Compound & Space group & Case & Theory & Compression modulus [GPa] \\
\hline
MgCuZn$_2$O$_4$ & I$\bar{4}$2m, no. 121 & - & MACE-MPA-0 (machine-learned potential) & 113 \\
LuLa$_3$O & Pm$\bar{3}$m, no. 221 & - & DFT-PBEsol & 60 \\
PdAu$_6$Sn & I4/mmm, no. 139 & same cell size and shape as PdAu$_6$Ga & DFT-PBEsol & 204 \\
Fr$_3$RbAg$_4$ & Pmmm, no. 47 & - & PET-MAD-S 1.6 (machine-learned potential) & 14 \\